RPBE at r2SCAN's lattice predicts that Si-site Hf neighboring an interstitial H atom in low quartz (O2Si) (charge state -1, C1 symmetry) has a bond length r(H–Si) at the defect centre (72-site cell, one-point Brillouin-zone sampling) of 1.701 Å.
RPBE at r2SCAN's lattice gives Te on Si's site next to interstitial H in diamond cubic Si (Fd-3m) (charge +1, C3v symmetry) a bond length r(H–Si) at the defect centre (64-site cell, one-point Brillouin-zone sampling) of 1.548 Å.